ZrSi2 (Cmcm), (001) surface, 3.7 Å film / DFT-PBE / mean nearest-neighbour distance: 2.491 Å / separation of the film's two opposite outermost atomic planes: 2.109 Å / minimum distance between any two atoms: 2.350 Å
Ni (Fm-3m), (110) surface, 3.7 Å film / DFT-PBE / mean nearest-neighbour distance: 2.351 Å / separation of the film's two opposite outermost atomic planes: 2.305 Å / minimum distance between any two atoms: 2.305 Å
(1 0 0) HfTiN surface (No. 31), 7.8 Å thin film / DFT-PBEsol / mean nearest-neighbour distance: 2.046 Å / separation of the film's two opposite outermost atomic planes: 6.164 Å / minimum distance between any two atoms: 1.923 Å
1T-HfSe2, ultrathin sheet, 2L / r2SCAN+D3(BJ) / mean nearest-neighbour distance: 2.664 Å / thickness between the outermost atoms: 9.331 Å / average interlayer spacing: 6.224 Å
(0 1 0) Mo4Ag surface (No. 69), 8.8 Å thin film / DFT-PBE / mean nearest-neighbour distance: 2.632 Å / separation of the film's two opposite outermost atomic planes: 7.085 Å / minimum distance between any two atoms: 2.493 Å
Ti3Pb, (0001) surface slab, around 10 angstroms thick, outermost lead swapped out for aluminum / DFT-PBEsol / mean nearest-neighbour distance: 2.747 Å / thickness between the outermost atoms: 7.060 Å / nearest-neighbour distance from a substitution site to the rest of the slab: 2.807 Å
3R-WS2, ultrathin sheet, 4L / PBE+D3(BJ) / mean nearest-neighbour distance: 2.409 Å / thickness between the outermost atoms: 21.34 Å / average interlayer spacing: 6.062 Å
monoclinic Nb6C5 (C2/m), (110) surface, 4.5 Å film / DFT-PBE / mean nearest-neighbour distance: 2.075 Å / separation of the film's two opposite outermost atomic planes: 3.468 Å / minimum distance between any two atoms: 2.027 Å
(1 1 0) NbPt2Al3 surface (No. 26), 3.7 Å thin film / DFT-PBE / mean nearest-neighbour distance: 2.545 Å / separation of the film's two opposite outermost atomic planes: 2.370 Å / minimum distance between any two atoms: 2.447 Å
HfNbC2 (P-6m2), (11-20) surface, 8.0 Å film / DFT-PBE / mean nearest-neighbour distance: 2.177 Å / separation of the film's two opposite outermost atomic planes: 6.413 Å / minimum distance between any two atoms: 2.078 Å
(0 1 0) Bi3SbSeTe5 surface (No. 8), 6.5 Å thin film / DFT (LDA) / mean nearest-neighbour distance: 2.831 Å / separation of the film's two opposite outermost atomic planes: 4.412 Å / minimum distance between any two atoms: 2.670 Å
(1 0 1) theta-Al2Cu surface, 9.4 Å thin film / DFT-PBEsol / mean nearest-neighbour distance: 2.489 Å / separation of the film's two opposite outermost atomic planes: 8.067 Å / minimum distance between any two atoms: 2.422 Å
MgCdSe2 (R-3m), (11-20) surface, 5.9 Å film / DFT-PBEsol / mean nearest-neighbour distance: 2.696 Å / separation of the film's two opposite outermost atomic planes: 3.941 Å / minimum distance between any two atoms: 2.586 Å
HfZrC2 (R-3m), (10-10) surface, 3.8 Å film / DFT-PBEsol / mean nearest-neighbour distance: 2.164 Å / separation of the film's two opposite outermost atomic planes: 2.315 Å / minimum distance between any two atoms: 2.140 Å
(10-10) w-AlN surface, 10.8 Å thin film / DFT-PBEsol / mean nearest-neighbour distance: 1.841 Å / separation of the film's two opposite outermost atomic planes: 8.904 Å / minimum distance between any two atoms: 1.770 Å
(0 0 1) Co2GaAs surface (No. 4), 4.7 Å thin film / DFT-PBE / mean nearest-neighbour distance: 2.353 Å / separation of the film's two opposite outermost atomic planes: 3.175 Å / minimum distance between any two atoms: 2.350 Å
Fe3Ni2, (110) film, about 8 Å thick ({321} on the underlying cubic axes), with Ru for the outermost Fe / DFT-PBEsol / mean nearest-neighbour distance: 2.365 Å / thickness between the outermost atoms: 6.900 Å / nearest-neighbour distance from a substitution site to the rest of the slab: 2.396 Å
(0001) D019 Ti3Al surface, 6.9 Å thin film / DFT-PBEsol / mean nearest-neighbour distance: 2.775 Å / separation of the film's two opposite outermost atomic planes: 4.674 Å / minimum distance between any two atoms: 2.742 Å
TaW2, (10-10) film, about 8 Å thick ({211} on the underlying cubic axes), with Mo for the outermost W / DFT-PBE / mean nearest-neighbour distance: 2.611 Å / thickness between the outermost atoms: 6.162 Å / nearest-neighbour distance from a substitution site to the rest of the slab: 2.560 Å
(1 1 0) bcc Li surface, 12.1 Å thin film / DFT-PBEsol / mean nearest-neighbour distance: 2.914 Å / separation of the film's two opposite outermost atomic planes: 9.550 Å / minimum distance between any two atoms: 2.898 Å
(1 0 0) NaAlSi surface (No. 129), 16.4 Å thin film / DFT-PBEsol / mean nearest-neighbour distance: 2.710 Å / separation of the film's two opposite outermost atomic planes: 14.42 Å / minimum distance between any two atoms: 2.442 Å
MnFeNi2 (Pmmm), (110) surface, 6.3 Å film / DFT-PBE / mean nearest-neighbour distance: 2.453 Å / separation of the film's two opposite outermost atomic planes: 4.495 Å / minimum distance between any two atoms: 2.424 Å
ordered In0.5Ga0.5S (No. 160), ultrathin sheet, 2L / PBE+D3(BJ) / mean nearest-neighbour distance: 2.447 Å / thickness between the outermost atoms: 12.84 Å / average interlayer spacing: 7.898 Å
Sr2FeO4, (001) surface slab, ~12 Å thick, indexed on the ordered crystal's axes, outermost Sr replaced by Cd / DFT-PBE / mean nearest-neighbour distance: 2.079 Å / thickness between the outermost atoms: 9.980 Å / nearest-neighbour distance from a substitution site to the rest of the slab: 2.492 Å